Simulation summary

With DFT-LDA, we obtain for a 2D sheet of alpha-Hg2MoO4 (layer count 1) an electron affinity of 4.39 eV.
With LAK, we obtain for a sheet of WMoO6 (Pm) (1 layer) (remark: doubtful) an electron affinity of 6.99 eV.
Calculations on the (100) facet of TaAs (I4_1md) (d_slab = 6.9 Å) with DFT (PBE) yield an electron affinity of 4.77 eV.
Calculations on the (100) facet of Ga3PAs2 (Imm2) (d_slab = 3.9 Å) with HSE06@PBE yield an electron affinity of 3.42 eV.
With HSEsol, we obtain for a 2D sheet of ordered InTe0.5Se0.5 (remark: doubtful) an electron affinity of 4.17 eV.
Calculations on the (110) facet of zinc-blende Si0.5Ge0.5 (6.0 Å film with H-terminated surfaces) with RPBE yield an electron affinity of 3.09 eV.
With PBE+D3(BJ), we obtain for a 2D sheet of 3R-MoS2 (5-layer-thick film) (remark: doubtful) an electron affinity of 4.49 eV. When MoS2 (P63/mmc) is measured, the electron affinity is 4 eV.
Calculations on the (111) facet of vacancy-ordered double perovskite Cs2SnCl6 (d_slab = 12.4 Å) with DFT-LDA yield an electron affinity of 4.43 eV.
Calculations on the (11-20) facet of GeSiCSn (R3m) (d_slab = 7.5 Å) with DFT (PBEsol) yield an electron affinity of 4.42 eV.
With r2SCAN meta-GGA, we obtain for the (001) surface of orthorhombic BaBr2 (Pnma) (19.7 Å film) an electron affinity of 1.59 eV.
With HSE06 hybrid DFT, we obtain for the (11-20) facet of KYS2 (R-3m) (d_slab = 8.1 Å) an electron affinity of 1.80 eV.
With PBE+D3(BJ), we obtain for a 2D sheet of BiSbSeTe2 (C2/m) (2-layer-thick film) an electron affinity of 4.43 eV.